First-principles data

r2SCAN+rVV10 gives Tc-doped 2H-MoS$_{2}$ (P63/mmc) with 4.17% of Mo sites substituted (7.7×10²⁰ cm⁻³) (bulk layered crystal, periodic array of neutral dopants, at the undoped r2SCAN+rVV10 lattice, a competing form, site symmetry -6m2) (remark: not checked against measurements) a ΔE with respect to the energetically preferred structure of site symmetry mm2 of 0.06 eV, an average distance from Tc to its nearest neighbors of 2.383 Å, a shift of Tc away from its nominal lattice site of 0.00 Å and a magnetic moment per impurity atom of 0.67 Bohr magnetons.